H₂S on the bare, symmetric-dimer (2×1)-reconstructed diamond(100) surface, coverage 0.99 per nm², reacted: split into SH (on C) and H (on C), 1 S-H bond opened; rev-vdW-DF2//r²SCAN+rVV10 (remark: the same calculation in r2SCAN+rVV10 missed its lab check; other products may be lower); ΔE_ads, reactive, from the gas phase (exothermic < 0) -2.43 eV